According to r²SCAN-L, BeCN2 (space group I-4m2) has a calculated band gap of 3.79 eV.

At the AM05 level, rhombohedral ordered Cd0.5Zn0.5S (space group R3m) shows a calculated band gap of 1.56 eV.

At the HSE level, PtB2O4 (space group C2/c) shows a calculated band gap of 0.94 eV.

At the HSE level, monoclinic Nb5Ti (space group C2/m) shows a calculated band gap of 0.00 eV.

At the HSE level, CdSiN2 (space group I-42d) shows a calculated band gap of 2.90 eV.

At the HSE level, rhombohedral TlSiP (space group R3m) (lattice fixed to that of AlSiP) (remark: doubtful: a control may not isolate what it is meant to, or may not be quite as described) shows a calculated band gap of 0.67 eV.

According to r²SCAN+SOC, tetragonal SnHg2GeP4 (space group I-4) has a calculated band gap of 0.20 eV.

At the TASK level, NaCu3O2 (space group P-3m1) shows a calculated band gap of 1.84 eV.